DFT results

[DFT (r2SCAN)] orthorhombic tantalum iron silicide TaFeSi (Pnma, no. 62): enthalpy of formation = -0.53 eV/atom